Computed values

1. NaYOsH6 [F-43m], pressure: 4 GPa: r2SCAN min. optical phonon freq. at Γ (imag. as negative) 170.0 cm^-1, average high-frequency dielectric constant 4.912, directionally averaged long-wavelength refractive index 2.216, optical anisotropy Δn (n_e − n_o) 0.000
2. Hg2Zn2Se3Te [Pm], on the lattice of Cd2Zn2Se3Te: r2SCAN min. optical phonon freq. at Γ (imag. as negative) 13.00 cm^-1
3. Pb2Ge3C [Cm], pressure: 6 GPa: r2SCAN min. optical phonon freq. at Γ (imag. as negative) 34.61 cm^-1
4. La2GaSi3 [Pmm2]: PBEsol min. optical phonon freq. at Γ (imag. as negative) 26.76 cm^-1, λ 0.658, conduction-electron mean free path at 300 K 4.118 nm
5. KNO2 (potassium nitrite) [Cm]: r2SCAN min. optical phonon freq. at Γ (imag. as negative) 93.03 cm^-1
6. TiSiC2 [R3m], at 6 GPa: PBEsol min. optical phonon freq. at Γ (imag. as negative) 158.8 cm^-1, orientation-averaged phonon thermal conductivity at 300 K 105.2 W/(m·K), lattice thermal conductivity κ_⊥ (normal to c) at 300 K 130.7 W/(m·K), lattice thermal conductivity in the c direction at 300 K 54.10 W/(m·K), lattice thermal conductivity (κ_xx + κ_yy + κ_zz)/3 at 300 K with one isotope per element 116.4 W/(m·K)
7. CdTiBr6 [R-3]: BEEF-vdW min. optical phonon freq. at Γ (imag. as negative) 10.19 cm^-1
8. ScMo5 [C2/m], -0.75% biaxial strain parallel to (001): SevenNet-0 (machine-learned potential) min. optical phonon freq. at Γ (imag. as negative) 62.84 cm^-1